Calculated properties

Formula; Case; Method; Remark; net number of Mo atoms deposited per unit area per cycle at 100 °C [atoms/nm²]; net number of Mo atoms deposited per unit area per cycle at 200 °C [atoms/nm²]
thermal ALD of Mo on Mo(110) from Mo(N(CH3)2)4, then O3, then H2; doses: 10 Pa for 2 s then 100 Pa for 10 s then 100 Pa for 10 s, with 5 s purges; a mean-field microkinetic model on rev-vdW-DF2 (worse than guessing on published processes); "this model missed its lab check; the model has no sink for the precursor's carbon, so any that stays limits growth; saturation is unsure, as dense layers rebuild the surface; no growth of Mo, with solid MoO2 favoured; that may be false, as this functional puts deposition too far uphill"; 0.00; 0.00